Simulation summary

## unsupported 8-cation-layer HfO2 (100) slab cleaved from the tetragonal P42/nmc phase, Miller indices referred to a 3.6 × 3.6 × 5.2 Å cell, 3 NH3 adsorbed per 37 Å² surface cell on each side
r2SCAN+rVV10 results
remark: not checked against measurements
longitudinal surface stress along the 5.16 Å edge of the surface cell (negative if compressive): -0.86 N/m
surface stress ⊥ 5.16 Å cell edge (+ tensile, − compressive): 3.15 N/m
absolute off-diagonal component of the surface stress tensor, with one axis along the 5.16 Å cell edge: 0.34 N/m